AuPd2NiBa6 [R3] / r2SCAN meta-GGA / magnitude of e²qQ/h at the Au site: 73.0 MHz / highest NQR transition frequency for Au: 36.5 MHz
Co6Ge2Si [Amm2] / r²SCAN + SOC / magnetic anisotropy energy density: 0.13 MJ/m³ / magneto-crystalline anisotropy energy E_MCA: 0.014 meV per magnetic atom
Nb2MoO8 [P1], Nb on Mo's site, in the growth that favours it most / r²SCAN with HSE06 band edges / E_f(q = -1, E_F = E_VBM): 2.65 eV
ZrOTe [P4/nmm], Te self-interstitial, in the growth environment that most promotes this defect / r²SCAN+rVV10 with HSE06 band edges / E_f(q = +2, E_F = E_VBM): -0.06 eV
Ba2P2TeO9 [P-1], Ba-on-Te antisite defect, in the growth environment that most promotes this defect / r²SCAN with HSE06 band edges / E_f(q = -1, E_F = E_VBM): 4.12 eV / E_f(q = -2, E_F = E_VBM): 6.11 eV
rhombohedral BiAlO3(11-20)/SiC(110) (F-43m) junction / r²SCAN+rVV10 with HSE06 band edges (remark: this method missed its lab check) / barrier height for electrons going from SiC to BiAlO3: -0.56 eV
Sr6Ga5 [Immm] / r2SCAN meta-GGA / second-order elastic constant C12: 13.9 GPa
beta-CoCsO2 / r2SCAN meta-GGA / lowest magnon velocity: 1.5 km s⁻¹